Computed values

Task: estimate the LDA result for neutral W on the Pt site (W_Pt) (site 2 of 2) in WPt3 [Pmmn, #59] (32-atom host supercell).
Answer: electronic DOS in a window of about ±0.4 eV centered on the Fermi energy 0.652 states/eV per atom

Task: estimate the r2SCAN result for Ca substituting for Mg (next to 2 Ag, 6 Au and 6 Mg) in Mg3Au2Ag2 [C2/m] (1 in 12).
Answer: electronic DOS in a window of about ±0.4 eV centered on the Fermi energy 0.271 states/eV per atom

Task: estimate the SCAN+rVV10 result for Zr3Ta2WC6 [P1, #1].
Answer: electronic DOS in a window of about ±0.4 eV centered on the Fermi energy 0.292 states/eV per atom

Q: What does HISS give for neutral Mg on the Zr site (Mg_Zr) in Mg3Zr [P4/mmm, #123] (32-atom host supercell)?
A: The electronic DOS in a window of about ±0.4 eV centered on the Fermi energy is 0.475 states/eV per atom.

Task: estimate the LAK result for Sb substituting for Sn (Sb_Sn) in Nb6IrSn [Pm-3, #200] (substitution level 1/4).
Answer: electronic DOS in a window of about ±0.4 eV centered on the Fermi energy 0.959 states/eV per atom

Task: estimate the r2SCAN result for neutral Sn on the Ir site (Sn_Ir) (site 1 of 3) in La2Ir4Sn3Ge [P-4m2, #115] (30-atom host supercell).
Answer: electronic DOS in a window of about ±0.4 eV centered on the Fermi energy 0.536 states/eV per atom

Task: estimate the HSE06 result for Fe5Al3B2 [P4/mbm, #127].
Answer: electronic DOS in a window of about ±0.4 eV centered on the Fermi energy 0.269 states/eV per atom, electron spin polarization in an energy window around EF -19.20 % and largest atomic spin magnetic moment 2.348 μ_B

Measurements on VPt3 (phase not stated) find an ordered moment of 1 μB (for V, 1.7 K, atomically ordered).
Q: What does r2SCAN give for D022 VPt3 [I4/mmm]?
A: The electronic DOS in a window of about ±0.4 eV centered on the Fermi energy is 0.853 states/eV per atom, the electron spin polarization in an energy window around EF is 36.77 % and the largest atomic spin magnetic moment is 1.350 μ_B.

Q: What does HSE06 give for RuIr2Cu2Al4 [C2, #5]?
A: The electronic DOS in a window of about ±0.4 eV centered on the Fermi energy is 0.516 states/eV per atom.

Q: What does r²SCAN+rVV10 give for Hf substituting for Ta in TaNb2Rh3 [P4/mmm] (1 in 4)?
A: The electronic DOS in a window of about ±0.4 eV centered on the Fermi energy is 0.779 states/eV per atom.

Task: estimate the r²SCAN+rVV10 result for Al substituting for Ge (Al_Ge) in A15 Mo3Ge [Pm-3n, #223] (with 25% aluminum).
Answer: electronic DOS in a window of about ±0.4 eV centered on the Fermi energy 0.477 states/eV per atom

Task: estimate the r2SCAN result for Fe4PtPd [F-43m, #216].
Answer: electronic DOS in a window of about ±0.4 eV centered on the Fermi energy 0.491 states/eV per atom, electron spin polarization in an energy window around EF -48.18 % and largest atomic spin magnetic moment 2.919 μ_B